[r2SCAN+rVV10] polar orthorhombic (Pca21) ZrO2 with Gd on 12.5% of the cation sites and compensating vacancies on 3.12% of the O sites, (111) film at 0% biaxial strain, one quasi-random Zr28Gd4O62 cell (remark: a more distorted form of the stress-free polar phase is lower): effective coordination number (ECN) of Gd = 6.9, average bond length lav of Gd = 2.332 Å, effective coordination number (ECN) of Zr = 6.5, average bond length lav of Zr = 2.138 Å, effective coordination number (ECN) of O = 3.3, average bond length lav of O = 2.152 Å
[CCSD(T)//ωB97X-D3(BJ)] gaseous Ta(O)H2, name: dihydridooxotantalum (remark: not checked against measurements; a ground state's spin is unsure): adiabatic EA = 1.34 eV, vertical detachment energy of the anion = 1.49 eV
[r²SCAN] ZrB2 (P6/mmm), AlB2-type structure, in shear on (0001) along [2-1-10], other stresses relaxed: E_strain at shear strain γ = 21% = 313.3 meV/atom
[rev-vdW-DF2] adsorbed HCOOH on Rh(111) (cyclopentadienyl precoverage 1.9 nm⁻²), 1.57 nm² cell (remark: an adsorbed state may be short-lived): net Bader charge of the adsorbate = -0.09 e, change in surface work function after adsorption = -0.21 eV, highest-frequency harmonic mode of the adsorbate = 2959 cm⁻¹